DFT results

Calculations on the reaction AsHC(CH3)3* → AsH* + H* + CH2C(CH3)2(g) (β-hydride elimination; the group's β H atom goes to a surface Ge atom that is two bonds from its site) at the two atoms of one dimer (Ge-AsHC(CH3)3 and Ge-H) on Ge(001) 2×1 surface without co-adsorbates (2.56 nm² surface cell) with r2SCAN+rVV10 yield a H-Ge distance at the transition state (a bond that the reaction forms) of 1.60 Å, a C-H distance at the transition state (a bond that the reaction breaks) of 1.94 Å, a As-C distance at the transition state (a bond that the reaction breaks, shorter of two) of 2.22 Å, a As-C distance at the transition state (a bond that the reaction breaks, longer of two) of 3.03 Å and a lower bound on the transition state's imaginary frequency of 406 cm-1.